Calculated properties

When GdSb2O4I (#14) is calculated with r²SCAN (remark: the magnetic order is undecided), the magnetic moment is 0.00 μ_B/atom.